First-principles data

| formula | symmetry | case | method | remark | defect formation enthalpy with the Fermi energy at midgap [eV] |
|---|---|---|---|---|---|
| Mg2ZnO3 | P-3m1 | interstitial O, in the growth that favours it most | r2SCAN with HSE06 band edges | - | 3.46 |
| monoclinic InZnAgTe3 | No. 8 | substitutional F on the Te site, Wyckoff 2a (0.49, 0, 0.25), at the chemical potential limit that most favors the defect | r2SCAN+rVV10 with HSE06 band edges | - | 1.69 |
| tetragonal Sn2HgMgP4 | No. 82 | substitutional vanadium on the Sn site, Wyckoff position 2d (0, 0.5, 0.75), growth conditions most favorable for the defect | r2SCAN+rVV10 with HSE06 band edges | - | 1.78 |
| Ca2ZrO4 | Pbam | Cl on O's site, site 4g at 0.23 0.04 0, in the growth that favours it most | r2SCAN with HSE06 band edges | further charges may be stable | 0.16 |